| Crystal | Symmetry | System | Method | Phonon-limited resistivity at 300 K [μΩ cm] |
|---|---|---|---|---|
| MgYZnGe2 | P3m1, no. 156 | - | r²SCAN | 18.4 |
| V3Mo3Al2C4 | P3m1, no. 156 | in the unit cell of Ta3Mo3Al2C4 | GGA-PBEsol | 86.1 |
| SrMgAg2In2 | P-3m1, no. 164 | - | r²SCAN | 16.6 |
| W5Mo3 | P4/mmm, no. 123 | - | GGA-PBEsol | 5.5 |